Calculated properties

Within r2SCAN+rVV10, the reaction Ru(EtCp)2 → C14H17Ru* + H* (by C-H scission; Ru(EtCp)2 = bis(ethylcyclopentadienyl)ruthenium) at a full inhibitor layer of butanethiol (bound by BuSH → C4H9S* + ½ H2; 6.1 per nm²), less one molecule per cell, on bare Cu(111) surface (1.48 nm² cell) (remark: an unconfirmed saddle) is found to have a C–H distance of the forming or breaking bond in the activated complex of 1.85 Å, a H–Cu distance of the forming or breaking bond in the activated complex of 1.60 Å and a C–Cu distance of the forming or breaking bond in the activated complex of 2.19 Å.

The reaction Hf(NEtMe)4 → C12H31HfN4* + H* (by C-H scission; Hf(NEtMe)4 = tetrakis(ethylmethylamido)hafnium) at a full inhibitor layer of aniline (bound by aniline → C6H6N* + ½ H2; 1.9 per nm²) on bare Ru(0001) surface (1.57 nm² cell) was studied in r2SCAN+rVV10, where its C–H distance of the forming or breaking bond in the activated complex equals 1.70 Å, its H–Ru distance of the forming or breaking bond in the activated complex equals 1.68 Å and its C–Ru distance of the forming or breaking bond in the activated complex equals 2.51 Å.

The reaction Hf(NMe2)4 → C8H23HfN4* + H* (by C-H scission; Hf(NMe2)4 = tetrakis(dimethylamido)hafnium) at a full inhibitor layer of 3-hexyne (bound by hexyne → C6H9* + ½ H2; 3.3 per nm²), less one molecule per cell, on bare Mo(110) (1.54 nm² cell) was studied in r2SCAN+rVV10, where its C–H distance of the forming or breaking bond in the activated complex equals 1.58 Å, its H–Mo distance of the forming or breaking bond in the activated complex equals 1.82 Å and its C–Mo distance of the forming or breaking bond in the activated complex equals 2.29 Å.

Within r2SCAN+rVV10, the reaction Hf(NMe2)4 → C8H23HfN4* + H* (by C-H scission; Hf(NMe2)4 = tetrakis(dimethylamido)hafnium) at a full inhibitor layer of aniline (bound by aniline → aniline*; 1.8 per nm²), less one molecule per cell, on bare Pt(111) surface (1.67 nm² cell) is found to have a C–H distance of the forming or breaking bond in the activated complex of 1.65 Å, a H–Pt distance of the forming or breaking bond in the activated complex of 1.64 Å and a C–Pt distance of the forming or breaking bond in the activated complex of 3.08 Å.

The reaction Mo(C6H6)2 → C12H11Mo* + H* (by C-H scission) at a full inhibitor layer of (dimethylamino)trimethylsilane (bound by SiMe3(NMe2) → SiC5H14N* + ½ H2; 2.0 per nm²), less one molecule per cell, on bare W(110) surface (1.48 nm² cell) was studied in r2SCAN+rVV10, where its C–H distance of the forming or breaking bond in the activated complex equals 1.44 Å, its H–W distance of the forming or breaking bond in the activated complex equals 1.85 Å and its C–W distance of the forming or breaking bond in the activated complex equals 2.14 Å.